Al(acac)(CH$_3$)$_2$* → Al(acac)(CH$_3$)* + CH$_3$* step on molybdenum (111), acac: acetylacetonate; r2SCAN+rVV10//rev-vdW-DF2 (remark: the same calculation in rev-vdW-DF2 missed its lab check); transition-state energy relative to the adsorbed reactant 0.79 eV; transition-state energy referenced to the vapour-phase reactant -3.21 eV
Ni(iPr-amd)2* -> Ni(CH$_3$CH(CH$_3$)NC(CH$_3$)NC(CH$_3$)CH$_3$)(iPr-amd)* + H* on NiAl(110) (Al/Ni termination) precovered with 2.4 CH$_3$ per nm², 1.64 nm² cell, iPr-amd: N,N'-diisopropylacetamidinate; rev-vdW-DF2 (remark: this method missed its lab check on clean surfaces' barriers; the barrier may be far too high, as the path may not begin at the reactant's lowest pose; the surface itself rearranges); transition-state energy relative to the adsorbed reactant 1.32 eV
reaction AlH3(N(CH3)3)* → AlH3* + N(CH3)3* on Al-terminated RuAl(100) precovered with 22.3 Ru per nm², 1.07 nm² cell; optB88-vdW//rev-vdW-DF2 (remark: the same calculation in rev-vdW-DF2 missed its lab check on clean surfaces' barriers; a bond is so stretched that an adsorbate may be little more than its pieces; the program warned about an electronic state; a pose with a barely broken bond is lower; an adsorbed state may be short-lived; it may split as it lands; the layer has a lower arrangement that the search missed; the layer is metastable); transition-state energy relative to the adsorbed reactant 1.65 eV
the reaction HCHO* → CH2* + O* on Ru(0001) precovered with 1.3 hfac per nm², 1.59 nm² cell, hfac: hexafluoroacetylacetonate; optB88-vdW//rev-vdW-DF2 (remark: the same calculation in rev-vdW-DF2 missed its lab check on clean surfaces' barriers); transition-state energy relative to the adsorbed reactant 0.94 eV; reverse activation barrier from the separately adsorbed products 2.09 eV
reaction AlH(CH$_3$)$_2$* → AlH(CH$_3$)* + CH$_3$* on Al/Ir-terminated IrAl(110) precovered with 7.8 Cl per nm², 1.02 nm² cell; RPBE//rev-vdW-DF2 (remark: an adsorbed state may be short-lived; it may split as it lands; the saddle has no imaginary mode on a rigid slab; the surface itself rearranges; the layer rearranges into a higher form than its reference, and a lower one may exist; the barrier may be too low, as DFT didn't follow the whole path); transition-state energy relative to the adsorbed reactant 1.00 eV
Cu(P(CH$_3$)$_3$)(ads) → Cu(ads) + P(CH$_3$)$_3$(ads) on η2-CuAl(001) (mixed Al/Cu termination, cell axes ordered b < c < a); RPBE//rev-vdW-DF2; transition-state energy relative to the adsorbed reactant 0.99 eV
the reaction Al(CH3)2F* → Al(CH3)F* + CH3* on Rh(211); optB88-vdW//rev-vdW-DF2 (remark: the same calculation in rev-vdW-DF2 missed its lab check); transition-state energy relative to the adsorbed reactant 0.00 eV; transition-state energy referenced to the vapour-phase reactant -2.28 eV
HI(a) → H(a) + I(a) on the Ir(111) surface predosed with fluorine to a coverage of 13.6 atoms/nm², 1.03 nm² cell; r2SCAN+rVV10//rev-vdW-DF2 (remark: the same calculation in rev-vdW-DF2 missed its lab check on clean surfaces' barriers; an adsorbed state may be short-lived); transition-state energy relative to the adsorbed reactant 0.31 eV
I transfer from adsorbed SiICH3 to the Mo/Si-terminated tetragonal MoSi2(110) surface to give SiCH3* and I*; RPBE//rev-vdW-DF2 (remark: the saddle has no imaginary mode on a rigid slab); transition-state energy relative to the adsorbed reactant 0.03 eV
reaction Hf(NH3)CpCl3* → HfCpCl3* + NH3* on Hf/N-terminated HfN(100); RPBE//rev-vdW-DF2 (remark: an adsorbate's ring lies on the surface, and has nearly left its metal; the barrier may be far too high, as the path may not begin at the reactant's lowest pose); transition-state energy relative to the adsorbed reactant 0.68 eV
the reaction CH3N(CH3)CH2CH2N* → CH3N(CH2)CH2CH2N* + H* on Co/Si-terminated CoSi2(110); RPBE//rev-vdW-DF2; transition-state energy relative to the adsorbed reactant 1.00 eV